Computed values

We ran ωB97M-V//ωB97X-D3(BJ) on the unimolecular gas-phase decomposition of the rearranged CoFCl2 monocation to CoCl2 + F⁺ (remark: not checked against measurements) and found that its dissociation energy at 0 K is 9.36 eV. We ran B2GP-PLYP-D3(BJ)//ωB97X-D3(BJ) on the gas-phase EI fragmentation pathway MoO2FCl + e⁻ → MoO2F + Cl⁺ + 2e⁻ (remark: not checked against measurements) and found that its thermochemical threshold energy at 0 K is 17.27 eV. We ran RPBE-D3//r2SCAN+rVV10 on Hf(OEt)4 adsorbed on hydroxylated α-Al2O3(0001), with 15.3 bridging OH per nm² (coverage 0.73 per nm², intact) (remark: not checked against measurements; counts from the monomer, though the vapour can be largely dimers) and found that its adsorption energy (negative if bound) is -1.86 eV. We ran r2SCAN+rVV10 on Si(110) with one H on every top Si atom after H→Cl exchange of 0.8 per nm² (A = 1.25 nm² per surface cell) (remark: this method missed its lab check on level shifts) and found that its shift of the vacuum level from the unmodified surface (against the potential deep in the slab) is 0.17 eV.